Formula; Space group; System; Theory; Remark; ΔE_sub [eV]
SrBi2O6; P-31m, No. 162; N_O defect, 1 out of 18; r2SCAN meta-GGA; doubtful: it includes the strain energy of another functional's geometry; 4.42
MgCd2S2Se; Cm; Br substituting for S (next to 3 Cd and 1 Mg), under -2.4% of biaxial strain in the (11-20) plane (on the ordered crystal's own axes), 1 in 8; PET-OMat-S (machine-learned potential); -; 0.63
rock-salt TiN; Fm-3m; In substituting for Ti, 1 in 16; DFT (PBEsol); -; 6.10
SnO2; Cmmm, No. 65; Ga_Sn defect (site 2 of 2), doped at 1 in 8, biaxially strained by -2.4% in the (110) plane; SevenNet-0+D3(BJ) (machine-learned potential); -; 0.89
Mo4SSe7; P3m1; P substituting for Se (site 3 of 7), 1 in 21; PBE+D3(BJ); -; 1.16
MgAl2O4; R3m, No. 160; N_O defect (site 2 of 4), 1 out of 16; SevenNet-l3i5 (machine-learned potential); -; 6.10
ZrVC2; R-3m, No. 166; Ta_V defect, 1 out of 7; DFT (PBEsol); -; -0.67
γ-Ge3N4; Fd-3m, No. 227; Sb_Ge defect (4-fold site), 1 out of 12; DFT (PBE); doubtful; 2.59
rock-salt SrO; -; Cl_O defect, 1 out of 16; MACE-MPA-0 (machine-learned potential); -; 2.02
ScAlCl6; R-3, No. 148; Ge_Al defect, 1 out of 4; PET-OMat-S (machine-learned potential); -; 3.17
Li2O; Fm-3m; Pb substituting for Li, 1 in 16; r2SCAN+D3(BJ); doubtful: it includes the strain energy of another functional's geometry; 7.58
NaBiTe2; R-3m, No. 166; Pb_Bi defect, 1 out of 7; DFT (PBE); -; 0.41
Ga3AlN4; Pm, No. 6; Ge_Al defect, 1 out of 4; DFT (PBEsol); -; 4.09
Ba2TiRuO6; P4/mmm; Bi substituting for Ti, 1 in 4; DFT-LDA; doubtful: it includes the strain energy of another functional's geometry; 9.66
WGeSi; I4mm, No. 107; Nb_W defect, 1 out of 9; PET-MAD-S 1.6 (machine-learned potential); -; -0.86
WZrS2Te2; P-6m2, No. 187; Sb_Te defect, 1 out of 8; rev-vdW-DF2; doubtful: it includes the strain energy of another functional's geometry; 1.15
InGa3S4; P3m1; Sn substituting for Ga (site 1 of 3), 1 in 12; r2SCAN+rVV10; doubtful: it includes the strain energy of another functional's geometry; 2.05
HfSiO4; I41/amd, No. 141; P_O defect, 1 out of 24; r2SCAN meta-GGA; doubtful: it includes the strain energy of another functional's geometry; 9.05
GeSiCSn; R3m, No. 160; Sb_Sn defect, 1 out of 7; r2SCAN meta-GGA; doubtful: it includes the strain energy of another functional's geometry; 1.44
KCNS; Pbcm; P substituting for N, 1 in 8; WC; doubtful: it includes the strain energy of another functional's geometry; 1.85
Mg3Sb2; P-3m1; Ag substituting for Mg (7-fold site), 1 in 18; PBE+D3; doubtful: it includes the strain energy of another functional's geometry; 0.95
GaAl3P2As2; Pm, No. 6; Pb_Ga defect, 1 out of 4; r2SCAN+rVV10; doubtful: it includes the strain energy of another functional's geometry; 1.90
NaLuS2; R-3m, No. 166; As_S defect, 1 out of 14; PET-OMat-S (machine-learned potential); -; 3.04
cuprite-type Ag2O; -; N_O defect, 1 out of 8; SevenNet-0 (machine-learned potential); -; 2.76